Calculated properties

According to r2SCAN, LaAsO3 in P21/m has a conduction-band effective mass of 1.30 mₑ.

According to r2SCAN+rVV10, C10H20Cl3NbO2 in P-1, no. 2 has a conduction-band effective mass of 45.00 mₑ.